Computed values

Formula & System & Functional & Remark & Result \\
\hline
amorphous InGaZnO₄ generated with a cooling rate of 270 K/ps & Ga atom (neighbours O at 1.81, 1.87 and 1.88 Å; H at 1.62 Å; nearest metal Zn at 2.83 Å; 1.62 Å from the defect) at an O vacancy holding one H (charge 0; as H on metal; the missing O was bonded to 2 In and 1 Ga; nearest metals Ga at 1.7 Å, In at 2.3 Å, In at 3.3 Å, Ga at 3.5 Å and Zn at 3.7 Å) & HSE06 on r2SCAN geometries & a learned potential made the glass; this form is never the stable one in HSE06 & s-orbital spin population in the atom's PAW sphere 0.003 electrons; p-orbital spin population in the atom's PAW sphere 0.004 electrons; local d spin magnetization in the PAW sphere 0.001 electrons \\
amorphous ternary oxide containing indium and zinc in a mole ratio of 1 to 1 & O atom (neighbours Zn at 1.92 Å (which has 4 O), Zn at 1.95 Å (4 O), Zn at 1.97 Å (3 O), In at 2.28 Å (6 O); 3.37 Å from the defect) at an O vacancy (charge +1; the missing O was bonded to 1 In and 2 Zn; nearest metals Zn at 1.7 Å, Zn at 2.0 Å, In at 2.4 Å, In at 3.4 Å and Zn at 3.6 Å) & DFT (r2SCAN) & a learned potential made the glass; the structure isn't a minimum in HSE06; it may ionize in a larger cell; this form is never the stable one in HSE06 & s-orbital spin population in the atom's PAW sphere 0.004 electrons; p-orbital spin population in the atom's PAW sphere 0.047 electrons \\